DFT results

Formula & Space group & System & Method & Remark & Result & experiment \\
\hline
Zr4Al2CO & P312 & - & DFT-PBEsol & - & formation energy from the elements -1.15 eV per atom & - \\
BaSrHfTiO6 & #216 & external pressure of 5 GPa & optB88-vdW & - & theoretical lowest direct band-gap energy E_dir 2.510 eV & - \\
Pb5C4Ge & #44 & - & DFT-PBEsol & - & formation energy from the elements 1.29 eV per atom & - \\
InGaAlN3 & #44 & - & PET-MAD-S 1.6 (machine-learned potential) & - & formation energy from the elements -0.42 eV per atom & - \\
HfWN2 & #156 & - & LAK & - & average DOS within approximately ±0.2 eV of the Fermi level 0.214 states/eV per atom & - \\
KMnSi2O6 & #15 & - & DFT-r2SCAN & - & theoretical band gap on the k-point mesh, which may exceed the true gap (0 if below 0.1 eV) 0.00 eV & - \\
In3GaP3Sb & #6 & - & vdW-DF-C09 & - & formation energy from the elements -0.11 eV per atom & - \\
TaNbC2 & #187 & - & rev-vdW-DF2 & - & average DOS within approximately ±0.2 eV of the Fermi level 0.446 states/eV per atom & - \\
InGaAl2N4 & #6 & - & PET-OMat-S (machine-learned potential) & - & formation energy from the elements -0.80 eV per atom & - \\
IrPdGe2 & #26 & - & PET-OMAD-S (machine-learned potential) & - & average volume per atom 15.6 Å³/atom & - \\
WS2 & #194 & (0001) biaxial strain, ε = +2.4% & DFT (LDA) & - & average electron effective mass 0.42 m₀ & - \\
CoAuAg6In4 & #8 & - & PET-OMat-S (machine-learned potential) & - & modulus of rigidity (Hill average) 18.72 GPa; Young's modulus E in the Hill approximation 51.93 GPa; ν (Hill average) 0.387; polycrystalline P-wave velocity 3.181 km s⁻¹; v_t (polycrystal) 1.367 km s⁻¹; Debye characteristic temperature from elastic data 172.9 K & - \\
Ba2YNbO6 & Fm-3m & +2% biaxial strain in the (111) plane & DFT (LDA) & doubtful: the result may have an error that comes from the set-up or the analysis & hole conductivity effective mass (directional harmonic mean) 1.441 m₀ & - \\
wurtzite SiGe & P63mc & -1% uniaxial strain along [1-100] & DFT-PBE & - & softest optical mode frequency at q = 0 (negative if unstable) 69.94 cm-1 & - \\
TiO2 & #180 & - & DFT (LDA) & - & theoretical band gap E_g 3.50 eV & TiO2 (phase not stated): band gap = 3.2 eV \\
ScInN2 & #166 & - & PET-OMat-S (machine-learned potential) & without LO-TO splitting & highest optical phonon frequency at Γ 546 cm-1 & - \\